formula, case, method, remark, result
the product complex of the gas-phase abstraction TaBr5 + GeH3 → TaBr4 + GeH3Br, doublet, ωB97X-D3(BJ), -, "S_rel (298 K, 1 bar, separated reactants as zero) -133.0 J/(mol K); net charge of the first reactant fragment from Hirshfeld population analysis -0.22 e; excess of spin-up over spin-down electrons on the first reactant's atoms 0.99"
pre-reaction complex of the gas-phase protolysis ReF₆ + N₂H₄ → Re(NH₂NH)F₅ + HF, calculated as a doublet, ωB97X-D3(BJ), spin-contaminated, "S_rel (298 K, 1 bar, separated reactants as zero) -171.7 J/(mol K); net charge of the first reactant fragment from Hirshfeld population analysis -0.33 e; excess of spin-up over spin-down electrons on the first reactant's atoms 1.00"
the product complex of the gas-phase ligand exchange Zn(C2H5)2 + Al(N(CH3)2)3 → Zn(N(CH3)2)(C2H5) + Al(N(CH3)2)2(C2H5), singlet, ωB97X-D3(BJ), -, "S_rel (298 K, 1 bar, separated reactants as zero) -191.4 J/(mol K); r_Zn–N (extra reactant–reactant bond) 2.06 angstrom; Mayer bond order (MBO) of the additional Zn–N bond linking the reactants 0.48; net charge of the first reactant fragment from Hirshfeld population analysis 0.02 e"
product complex of the gas-phase ligand exchange Rh(Me-amd)(CO)2 + SiH2Cl2 → RhCl(CO)2 + SiH2ClN(C(CH3)(NCH3))(CH3), "singlet; Me-amd: N,N'-dimethylacetamidinate", ωB97X-D3(BJ), -, "S_rel (298 K, 1 bar, separated reactants as zero) -178.9 J/(mol K); r_Rh–Si (extra reactant–reactant bond) 3.02 angstrom; Mayer bond order (MBO) of the additional Rh–Si bond linking the reactants 0.15; net charge of the first reactant fragment from Hirshfeld population analysis 0.32 e"
reactant complex of the gas-phase reaction Mo(MeCp)(CO)(NO) + Si(OH)3(Si(OH)3) → Mo(Si(OH)3)2(MeCp)(CO)(NO), "singlet; second reactant: a molecular model of an oxygen vacancy, which is an Si-Si bond; surface modeled: silica", ωB97X-D3(BJ), -, "S_rel (298 K, 1 bar, separated reactants as zero) -214.2 J/(mol K); r_Mo–O (extra reactant–reactant bond) 2.22 angstrom; Mayer bond order (MBO) of the additional Mo–O bond linking the reactants 0.29; net charge of the first reactant fragment from Hirshfeld population analysis -0.08 e"
pre-reaction complex of the gas-phase ligand exchange TaHF₄ + BH₃ → TaH₂F₃ + BH₂F, 2S+1 = 1, ωB97X-D3(BJ), -, "S_rel (298 K, 1 bar, separated reactants as zero) -169.6 J/(mol K); r_Ta–B (extra reactant–reactant bond) 2.26 angstrom; Mayer bond order (MBO) of the additional Ta–B bond linking the reactants 0.60; r_Ta–H (extra reactant–reactant bond) 2.08 angstrom; Mayer bond order (MBO) of the additional Ta–H bond linking the reactants 0.30; r_H–B (extra reactant–reactant bond) 1.25 angstrom"
the product complex of the gas-phase abstraction Ru(C2H5)Cp(CO)2 + O → Ru(CH3CH)Cp(CO)2 + OH, triplet, ωB97X-D3(BJ), -, "S_rel (298 K, 1 bar, separated reactants as zero) -101.7 J/(mol K); net charge of the first reactant fragment from Hirshfeld population analysis 0.21 e; excess of spin-up over spin-down electrons on the first reactant's atoms 1.01"
the product complex of the gas-phase protolysis TiH2Cl2 + H2 → TiH3Cl + HCl, singlet, ωB97X-D3(BJ), -, "S_rel (298 K, 1 bar, separated reactants as zero) -98.9 J/(mol K); net charge of the first reactant fragment from Hirshfeld population analysis -0.02 e"
the reactant complex of the gas-phase abstraction Al(N(CH3)2)3 + Br → Al(CH3NCH2)(N(CH3)2)2 + HBr, doublet, ωB97X-D3(BJ), -, "S_rel (298 K, 1 bar, separated reactants as zero) -114.4 J/(mol K); r_Al–Br (extra reactant–reactant bond) 2.30 angstrom; Mayer bond order (MBO) of the additional Al–Br bond linking the reactants 1.05; net charge of the first reactant fragment from Hirshfeld population analysis 0.26 e; excess of spin-up over spin-down electrons on the first reactant's atoms 1.00"
intermediate of the gas-phase ligand exchange Sc(Me-amd)3 + AlH3 → ScH(Me-amd)2 + AlH2(Me-amd), "singlet, with both the old and the new bonds; Me-amd: N,N'-dimethylacetamidinate", ωB97X-D3(BJ), -, "S_rel (298 K, 1 bar, separated reactants as zero) -173.4 J/(mol K); r_Sc–Al (extra reactant–reactant bond) 2.98 angstrom; Mayer bond order (MBO) of the additional Sc–Al bond linking the reactants 0.17; net charge of the first reactant fragment from Hirshfeld population analysis 0.22 e"
intermediate in the gas-phase exchange of ligands between Co(CH₂CHCH₂)(CO)₃ and AlI₃ to give CoI(CO)₃ and Al(CH₂CHCH₂)I₂, "total spin 0, having both the existing and the new bonds", ωB97X-D3(BJ) (ωB97X-V for some structures), -, "S_rel (298 K, 1 bar, separated reactants as zero) -181.0 J/(mol K)"
intermediate in the gas-phase exchange of ligands between ZrHCl₃ and BH₃ to give ZrH₂Cl₂ and BH₂Cl, "total spin 0, having both the existing and the new bonds", ωB97X-D3(BJ), -, "S_rel (298 K, 1 bar, separated reactants as zero) -148.8 J/(mol K); r_Zr–B (extra reactant–reactant bond) 2.41 angstrom; Mayer bond order (MBO) of the additional Zr–B bond linking the reactants 0.36; r_Zr–H (extra reactant–reactant bond) 2.17 angstrom; Mayer bond order (MBO) of the additional Zr–H bond linking the reactants 0.20; net charge of the first reactant fragment from Hirshfeld population analysis 0.10 e"